Simulation summary

| Compound | Space group | Method | Effective mass of electrons [m_0] |
|---|---|---|---|
| K₇O₂Br₃ | I4/mmm | r2SCAN+rVV10 | 0.42 |
| AgBiW₂O₈ | I4̄ | r²SCAN | 1.30 |
| CsLi₂Cl₃ | Pbcn | r2SCAN+rVV10 | 0.43 |
| Rb2NiPt2S4 | Fmmm | r2SCAN+rVV10 | 1.50 |
| CuAl2Cr3Se8 | R3m | r²SCAN | 0.98 |
| BaEr₄Si₅O₁₇ | P2₁/m | r²SCAN | 0.48 |
| CuTi3V2(PO4)6 | P1 | r2SCAN+U | 34.00 |
| YCrNpO6 | P-31c | r²SCAN | 7.10 |
| Sc2H2Br3Cl | P3m1 | r2SCAN+rVV10 | 2.70 |
| RbAgNpBr₆ | P3̄1c | r2SCAN+rVV10 | 19.00 |
| Y3CuSnS7 | P63 | r²SCAN | 0.78 |
| CsNa2BS3 | Pmmn | r2SCAN+rVV10 | 1.80 |